Computed values

Calculations on Rh substituting for Co in Mn2CoAl [F-43m] (1 in 8) with vdW-DF-cx (remark: doubtful: the moment doesn't fit the electron count, so bands are partly filled on this k-mesh) yield a net spin moment of the cell of 56.41 μB and a largest spin moment on one atom of 3.224 μB.
Calculations on BiSb2Te4 [R-3m] with rVV10 (remark: without LO-TO splitting) yield a top optical phonon of 127 cm-1.
With DFT (r2SCAN), we obtain for WC-type ZrTe a density of states within about 0.4 eV of the Fermi level of 0.234 states/eV per atom.
Calculations on TiScGe4 [Amm2] with DFT-PBEsol (remark: without LO-TO splitting) yield a top optical phonon of 284 cm-1.
With DFT-PBEsol, we obtain for a TiNaCs2Cl6(110) slab [Fm-3m] (14.6 Å thin film) a surface energy of 0.21 J/m2.
With PBEsol+DMFT, we obtain for the Al_Ga⁰ defect in AlGaCo2Ir2Ti2 [P-4m2] (simulation box of 32 atoms) a largest lasting moment of a d shell in the paramagnet of 0.690 μB and a largest instantaneous moment of a d shell of 1.544 μB.
Calculations on Hf4AlC3 [P63/mmc] with optPBE-vdW yield a density of states within about 0.4 eV of the Fermi level of 0.218 states/eV per atom.
Calculations on IrB [Cmcm] with r2SCAN+SOC yield a density of states within about 0.2 eV of the Fermi level of 0.116 states/eV per atom.
Calculations on a (110) film of BAs (about 12 Å thick, with N for the outermost As) with hybrid DFT (HSE06) yield an ionization energy of 5.07 eV.
Calculations on a ZnCo4Hf5(110) slab [P4/mmm] (6.7 Å thin film) with DFT-PBEsol yield a mean distance to the nearest neighbour of 2.611 Å, a distance between the film's outermost nuclei of 4.665 Å and a shortest distance between two atoms of 2.491 Å.
With DFT-PBEsol, we obtain for ZnPdTi4 [P4/mmm] a density of states within about 0.4 eV of the Fermi level of 0.754 states/eV per atom, a shear modulus (Hill average) of 57.78 GPa, a Young's modulus (Hill average) of 152.0 GPa, an elastic constant C11 of 204.3 GPa, an elastic constant C12 of 97.66 GPa and an elastic constant C13 of 122.9 GPa.
With rev-vdW-DF2, we obtain for the (0001) surface of RhAl3 [P63/mmc] (7.7 Å film) (remark: doubtful: it includes the strain energy of another functional's geometry) a surface energy of 1.55 J/m2.
Calculations on a Bi2AuSr(100) slab [P4/nmm] (7.1 Å thin film) with hybrid DFT (HSE06) yield a work function of 3.40 eV.
Calculations on Ga4Se3S [Cm] with r2SCAN+D3(BJ) yield a volume of 23.7 Å³/atom.
With HSE12s, we obtain for an In5N3As2(11-20) slab [R-3m] (6.9 Å thin film) (remark: doubtful: this k-mesh is coarse for a metal) a work function of 4.66 eV.
Calculations on a neutral Ga-on-Cu antisite in Cu2Ga2SeTe3 [C2] (32-atom cell, from the pure elements) with MACE-MPA-0 (machine-learned potential) yield a defect formation energy of 0.56 eV.
Calculations on Pt3Te2 [R32] with DFT (LDA) (remark: doubtful: it includes the strain energy of another functional's geometry) yield an energy of formation of -0.14 eV/atom.
With hybrid DFT (HSE06), we obtain for GaHf2N [R-3m] (remark: doubtful: it includes the strain energy of another functional's geometry) an energy of formation of -1.12 eV/atom.
Calculations on the V_Nb⁰ defect in NbNa3S2Se2 [Fmm2] (32-atom host supercell, chemical potentials taken from the elemental phases) with r2SCAN+rVV10 (remark: doubtful: it includes the strain energy of another functional's geometry) yield a defect formation energy of 4.90 eV.
Calculations on SnSc2N [P6_3/mmc] with DFT-PBEsol yield an energy of formation of -1.42 eV/atom.
Calculations on In6RhPt7Sc2 [Pm] with PET-OMat-S (machine-learned potential) yield an elastic Debye temperature of 152.7 K.
Calculations on CoNiCu2 [R3m] with HISS (remark: doubtful: the cells may be in different spin or electronic states, so their differences needn't come from the stated change) yield a net moment of 0.72 μB/atom.
Calculations on a 2D sheet of Bi2Sb4Se3Te6 [Cm] (N = 2 layers) with HSE12s yield a mean electron mass of 0.10 m_e.
Calculations on SiC [P4_2/mnm] with WC yield a hole mass (harmonic mean over directions) of 0.571 m_e. Measurements on SiC (6H, P63mc) find a hole mass of 1 m_e (single overall value).
Calculations on an AuPdPtTi(100) slab [I-4m2] (7.9 Å thin film) with DFT-PBEsol yield a work function of 4.76 eV.
Calculations on a 2D sheet of PtS2 [R-3m] (N = 3 layers) with HSE06+D3 yield a cleavage energy of 0.33 J/m2.
With DFT (r2SCAN), we obtain for Ga2Ni8Sb [C2/m] a shortest distance between two atoms of 2.410 Å.
Calculations on the Cu_Ru defect in InRuNb6 [Pm-3] (1-in-4 replacement) with vdW-DF-cx yield a density of states within about 0.4 eV of the Fermi level of 0.916 states/eV per atom.
With DFT-PBEsol, we obtain for the Pb_Zr defect in Zr3N2 [R-3c] (doped with 8.33% lead) a density of states within about 0.4 eV of the Fermi level of 0.485 states/eV per atom.
Calculations on a NiRh3B2(100) slab [C2/m] (5.5 Å thin film) with DFT (r2SCAN) yield a surface energy of 2.42 J/m2.
Calculations on the (001) surface of SnGe [Pmma] (6.2 Å film, hydrogen-capped) with DFT (LDA) yield an electron affinity of 4.08 eV.
With DFT (r2SCAN), we obtain for a NiZr2P2(11-20) slab [P6_3/mmc] (5.6 Å thin film) a surface energy of 2.07 J/m2.